DFT results

According to r2SCAN+rVV10, wurtzite-type AlN with calcium substituted on 16.7% and silicon on 16.7% of the cation sites ((0001) film at -2% biaxial strain, one quasi-random Al32Ca8Si8N48 cell, uniform polarization reversal through the layered hexagonal structure) (remark: not checked against measurements) has a polarisation switching barrier of 585.6 meV per formula unit, an energy difference between the reversed and initial states at fixed dopant positions of -10.5 meV per formula unit and a switched charge density along c divided by two (Ps) of 136.7 μC/cm².